Calculated properties

Calculations on ordered Cd0.5Zn0.5Te (P3m1) with MACE-MPA-0 (machine-learned potential) yield a volume per atom of 33 A^3/atom.
Calculations on HfPtPd2Ge2 (P2/m) with PET-OMAD-S (machine-learned potential) yield a formation enthalpy of -0.5 eV/atom.